Calculated properties

When BaBi<sub>2</sub>O<sub>4</sub> [C2/m, no. 12] is calculated with r²SCAN+rVV10 shifted to the HSE06 gap, the refractive index in the long-wavelength limit is 2.17, the electronic contribution to the dielectric constant is 4.69, the optical constant n at 589 nm is 2.25, the birefringence Δn at long wavelengths is 0.098, the birefringence value (Δn) at λ = 589 nm is 0.124 and the ν<sub>d</sub> is 18.

When HfP<sub>4</sub>Pd<sub>4</sub>Zr<sub>2</sub> [Pm, no. 6] is calculated with DFT (r2SCAN), the α<sub>s</sub> (opaque sample) is 50 %, the fraction of daylight transmitted by a 10-nm-thick film is 22 %, the spectral width of the indefinite-permittivity range is 0.00 eV and the average interband dielectric loss factor ε″ over the 800–2500 nm band is 22.

When CrTa<sub>5</sub> [C2/m, no. 12] is calculated with DFT (r2SCAN), the stiffness matrix element C<sub>44</sub> is 49.8 GPa, the stiffness matrix element C<sub>55</sub> is 59.0 GPa, the stiffness matrix element C<sub>66</sub> is 55.9 GPa, the stiffness matrix element C<sub>15</sub> is -1.0 GPa, the stiffness matrix element C<sub>25</sub> is 5.1 GPa and the stiffness matrix element C<sub>35</sub> is -2.1 GPa.

When Al<sub>2</sub>FeHf<sub>2</sub>Ir<sub>2</sub>Mg [P-4m2, no. 115] is calculated with DFT (r2SCAN), the average atomic basin volume of magnesium from Bader analysis is 5.4 Å^3, the average atomic basin volume of hafnium from Bader analysis is 13.4 Å^3, the average atomic basin volume of iron from Bader analysis is 14.5 Å^3, the average atomic basin volume of iridium from Bader analysis is 30.7 Å^3 and the average atomic basin volume of aluminum from Bader analysis is 8.8 Å^3.

When AgF [Pmmn, no. 59] is calculated with DFT (r2SCAN), the PDOS(E<sub>F</sub>) of silver 4d orbitals per eV per atom of Ag is 0.081 and the PDOS(E<sub>F</sub>) of fluorine 2p orbitals per eV per atom of F is 0.040.

We ran DFT (r2SCAN) on As<sub>2</sub>S<sub>3</sub>Sc<sub>6</sub>Sn [C2/m, no. 12] and found that its Bader partial charge averaged over Sc sites is 1.63 e, its Bader partial charge averaged over Sn sites is -1.58 e, its Bader partial charge averaged over As sites is -1.78 e and its Bader partial charge averaged over S sites is -1.55 e.

When Br<sub>5</sub>In<sub>4</sub>Tl [Immm, no. 71] is calculated with r²SCAN+rVV10, the electron mass parallel to the c-axis is 0.29 m₀, the electron effective mass m<sub>e</sub>* along the b direction is 0.29 m₀ and the electron effective mass along the a axis is 0.30 m₀.

We ran hybrid DFT (HSE06) on ClHIU [R3m, no. 160] and found that its calculated lowest direct bandgap is 2.30 eV.

We ran DFT (r2SCAN) on hexagonal perovskite Ba<sub>3</sub>DyO<sub>9</sub>Ru<sub>2</sub> and found that its electron band mass is 9.40 m₀.

When MnHf(AsO4)2 [I-4m2] is calculated with r²SCAN+U, the formation enthalpy is -2.20 eV per atom.

When K3DyY2Se6 [C2/m] is calculated with r²SCAN+rVV10, the splitting of the top two valence bands is 0.00 eV.

When La2GeS [R-3m] is calculated with r²SCAN+rVV10, the DOS at E<sub>F</sub> is 0.23 per eV per atom.

When Hg<sub>3</sub>Te<sub>4</sub>Tl<sub>2</sub> [C2/c, no. 15] is calculated with r²SCAN+rVV10, the V<sub>zz</sub>(Tl) is 7.66 ×10²¹ V/m² and the asymmetry parameter of the electric field gradient at Tl is 0.94.

We ran DFT (r2SCAN) on GeLaSi [I-4m2, no. 119] and found that its spectral width of the indefinite-permittivity range is 0.00 eV and its average interband dielectric loss factor ε″ over the 800–2500 nm band is 41.

We ran DFT (r2SCAN) on AlGeLa [P6<sub>3</sub>/mmc, no. 194] and found that its abs(C<sub>Q</sub>) for Ge is 13.0 MHz and its Ge NQR frequency ν<sub>NQR</sub> (highest line) is 2.17 MHz.

When IrMo<sub>2</sub>Pt [Pmm2, no. 25] is calculated with DFT (r2SCAN), the shear modulus G is 180 GPa, the Young's modulus E is 454 GPa, the Poisson's ratio ν is 0.26, the volumetric mass density is 16.1 g/cm^3, the inverse volume compressibility is 316 GPa and the universal anisotropy index A^U is 0.09.